Computed values

Task: estimate the PBEsol result for the 8-formula-unit perovskite SrTiO3 cell containing 2 Y in place of Ti and 1 vacant O site (most stable configuration found, fully relaxed, P1 symmetry, pseudocubic a ≤ b ≤ c, clamped single-domain values at 0 K) (remark: the same calculation in r2SCAN+rVV10 missed its lab check; the cell is polar, so this may be a frozen ferroelectric's response; omits the quantum motion that keeps real SrTiO3 non-polar).
Answer: orientationally averaged static dielectric constant 31.0, static dielectric tensor component ε_aa 34.8, static dielectric constant along b 30.8 and static ε_r along c 27.4

Task: estimate the LDA result for P21/c ZrO2 (epitaxially strained to the (101) plane of the polar phase at +1% biaxial strain, in its own lowest-energy orientation) (remark: not checked against measurements).
Answer: mean static dielectric constant at fixed strain 22.6, static permittivity normal to the film (at fixed strain, with its long axis in the film's plane and its twofold axis at about 45° to the film's normal) 22.9, one third of the trace of the optical dielectric tensor 5.49, minimum principal value of the static relative permittivity tensor at fixed strain 19.4, intermediate principal static dielectric constant (strain-clamped) 22.8 and ε_max^S (static, largest principal value) 25.5

Task: estimate the r²SCAN result for monoclinic Hf0.5Zr0.5O2, space group P21/c, with Si substituted on 6.25% of the cation sublattice (polar-phase (111) in-plane lattice, ε_∥ = -1%, this phase in its lowest-energy epitaxial orientation, single quasirandom Hf15Zr15Si2O64 supercell) (remark: not checked against measurements; the monoclinic phase is strongly distorted).
Answer: mean static dielectric constant at fixed strain 23.8, static permittivity normal to the film at fixed strain, with its long axis at about 55° to the film's normal, its twofold axis at about 55° to the film's normal and the normal within its acute angle 21.0, one third of the trace of the optical dielectric tensor 4.61, minimum principal value of the static relative permittivity tensor at fixed strain 16.4, intermediate principal static dielectric constant (strain-clamped) 23.4 and ε_max^S (static, largest principal value) 31.7

Q: What does r²SCAN give for tetragonal (P42/nmc) Hf0.5Zr0.5O2 with Co on 9.38% of the cation sites and compensating vacancies on 4.69% of the O sites (stress-free, one quasi-random Zr15Hf14Co3O61 cell) (remark: the same calculation in r2SCAN+rVV10 missed its lab check; the tetragonal cell is distorted, and is tetragonal only on average)?
A: The mean static dielectric constant at fixed strain is 30.8, the minimum principal value of the static relative permittivity tensor at fixed strain is 22.8, the intermediate principal static dielectric constant (strain-clamped) is 29.9 and the ε_max^S (static, largest principal value) is 39.7.

Task: estimate the LDA result for a rocksalt-structured SrO/BaO superlattice with (001) interfaces (1 and 1 cation planes in turn, stress-free, space group P4mm, pseudocubic axes a ≤ b, single domain at 0 K and fixed strain) (remark: not checked against measurements; functionals disagree over twofold along one direction; functionals disagree on whether it's polar; the cell is polar, so this may be a frozen ferroelectric's response).
Answer: orientationally averaged static dielectric constant 32.8, out-of-plane static dielectric constant 19.8, static dielectric tensor component ε_aa 39.3, static dielectric constant along b 39.3 and static ε_r along c 19.8

Task: estimate the HSE06 result for tetragonal (P42/nmc) ZrO2:Nb,N with Nb at a cation-site fraction of 3.12% and N at an anion-site fraction of 1.56% (fully relaxed Zr31NbO63N supercell, one special quasi-random structure) (remark: the same calculation in r2SCAN+rVV10 missed its lab check).
Answer: mean static dielectric constant at fixed strain 52.9, minimum principal value of the static relative permittivity tensor at fixed strain 18.6, intermediate principal static dielectric constant (strain-clamped) 67.5 and ε_max^S (static, largest principal value) 72.5

Q: What does r²SCAN give for polar orthorhombic (Pca21) HfO2 with Y on 6.25% of the cation sites and Ta on 6.25% of the cation sites (stress-free, one quasi-random Hf28Y2Ta2O64 cell)?
A: The mean static dielectric constant at fixed strain is 22.4, the static dielectric constant for E ∥ a (long axis), clamped cell is 19.8, the ε_22^S (static) is 24.7 and the ε_c at fixed strain (static, polar axis) is 22.8.

Task: estimate the PBEsol result for rutile TiO2 with 2 B for Ti and 1 O vacancy in 16 formula units (lowest arrangement found, stress-free, space group P1, the ideal rutile cell's axes a ≤ b, single domain at 0 K and fixed strain) (remark: the same calculation in r2SCAN+rVV10 missed its lab check; the cell is polar, so this may be a frozen ferroelectric's response; undoped rutile TiO2 comes out much too soft).
Answer: orientationally averaged static dielectric constant 92.0, static dielectric tensor component ε_aa 82.1, static dielectric constant along b 93.6 and static ε_r along c 100

Q: What does LDA give for Zr-substituted perovskite BaTiO3 (7 Zr on Ti sites per 8 formula units) (single stress-free SQS, space group R-3, pseudocubic axes a ≤ b ≤ c, single-domain response at 0 K and constant strain) (remark: the same calculation in r2SCAN+rVV10 missed its lab check; a very soft mode makes the permittivity uncertain along one axis; functionals disagree on whether it's polar)?
A: The orientationally averaged static dielectric constant is 256, the static dielectric tensor component ε_aa is 256, the static dielectric constant along b is 256 and the static ε_r along c is 256.

Task: estimate the LDA result for t-ZrO2 (space group P42/nmc) co-doped with 12.5% Gd and 6.25% Ce on cation sites plus 3.12% compensating V_O per O site (fully relaxed Zr26Gd4Ce2O62 supercell, one special quasi-random structure) (remark: the same calculation in r2SCAN+rVV10 missed its lab check).
Answer: mean static dielectric constant at fixed strain 32.1, minimum principal value of the static relative permittivity tensor at fixed strain 26.8, intermediate principal static dielectric constant (strain-clamped) 32.7 and ε_max^S (static, largest principal value) 36.7

Task: estimate the PBEsol result for (Ga, Ta)-codoped t-ZrO2 (P42/nmc) with dopants on 12.5% and 12.5% of cation sites, respectively (fully relaxed Zr24Ga4Ta4O64 supercell, one special quasi-random structure) (remark: the same calculation in r2SCAN+rVV10 missed its lab check; the tetragonal cell is distorted, and is tetragonal only on average).
Answer: mean static dielectric constant at fixed strain 40.3, minimum principal value of the static relative permittivity tensor at fixed strain 19.4, intermediate principal static dielectric constant (strain-clamped) 44.9 and ε_max^S (static, largest principal value) 56.7

Task: estimate the PBEsol result for aluminum- and gallium-doped Pca2_1 Hf0.5Zr0.5O2 with the two dopants on 6.25% and 6.25% of the cation sites respectively and 3.12% of the O sites vacant for charge compensation (fully relaxed Hf14Zr14Al2Ga2O62 supercell, one special quasi-random structure) (remark: the polar phase is strongly distorted).
Answer: mean static dielectric constant at fixed strain 25.3, static dielectric constant for E ∥ a (long axis), clamped cell 21.0, ε_22^S (static) 26.3 and ε_c at fixed strain (static, polar axis) 28.6